Calculated properties

When tetragonal CaPd2Zn2 (space group I4/mmm, No. 139) is calculated with r²SCAN, the formation energy is -0.6 eV/atom.

When tetragonal TaVGe(100) surface (space group P4/nmm, No. 129) (8.9-Å-thick slab) is calculated with MGGAC, the work function Φ is 4.4 eV.

When monoclinic Ir4CuAuZn6 (space group C2/m, No. 12) is calculated with PET-OMAD-S (machine-learned potential), the isotropic shear modulus μ (Hill approximation) is 68.44 GPa, the Young's modulus (Voigt–Reuss–Hill average) is 183.4 GPa, the maximum zone-centre phonon frequency ω_max of the modelled cell is 252.5 1/cm, the mixing enthalpy with respect to Cmmm Ir2AuZn3 and Cmmm Ir2CuZn3 is 4.535 meV atom⁻¹, the Poisson's ratio (Voigt–Reuss–Hill average) is 0.340 and the longitudinal acoustic velocity (polycrystalline average) is 4.400 km s⁻¹.

We ran r2SCAN+rVV10 on VMoRu (space group P4/nmm) and found that its N(E) within ~0.4 eV of E_F is 0.695 states/eV per atom.

When monoclinic Ni7Cu3(110) surface (space group C2/m, No. 12) (10.1-Å-thick slab) is calculated with r²SCAN, the mean nearest-neighbour distance is 2.408 Å, the distance between the top and bottom atomic planes of the slab is 9.164 Å and the shortest interatomic contact is 2.345 Å.

We ran r2SCAN+D3(BJ) on Mg2Zn2Se3Te (space group Cm) and found that its hole effective mass (harmonic mean over directions) is 0.388 m_0.

When a (0001) surface slab of Sc2Ni6Si (~11 Å thick, indexed on the ordered crystal's axes, outermost Ni replaced by Pd) is calculated with HSE, the N(E) within ~0.2 eV of E_F is 0.333 states/eV per atom.

We ran GGA-PBEsol on a neutral vacant tantalum site in a sheet of PtTa2Se6 (supercell of 27 atoms) (remark: doubtful) and found that its work function Φ is 5.0 eV.

When a gold-for-magnesium substitution in orthorhombic magnesium selenate (space group Pnma, No. 62) (sublattice concentration 1/8) is calculated with GGA-PBEsol, the cell spin magnetic moment is 1 μB and the maximum site-projected spin moment is 0.508 μB.

We ran r²SCAN on MgZr2Ir3 (space group P4/mmm) and found that its formation energy is -0.8 eV/atom.

We ran HSE on a (100) surface slab of K2CdGeSe4 (~8 Å thick, indexed on the ordered crystal's axes, outermost Se replaced by Te) and found that its calculated minimum direct band gap is 2.305 eV.

When tetragonal Pd7InGe2(100) surface (space group I4/mmm, No. 139) (6.0-Å-thick slab) is calculated with GGA-PBEsol, the work function Φ is 4.8 eV.